DFT results

DFT-r2SCAN gives Rb4Au4Se2TeS in Imm2 (at 4 GPa) (remark: without LO-TO splitting) a highest phonon wavenumber at q = 0 (without LO–TO splitting) of 344 cm^-1. PET-OMAD-S (machine-learned potential) gives Cu2HgSiSe4 in I-42m (-3% biaxial strain in the (001) plane) a strain energy per atom of 9.262 meV atom⁻¹ and a ⟨σ∥⟩ (tension positive) of -2.284 GPa.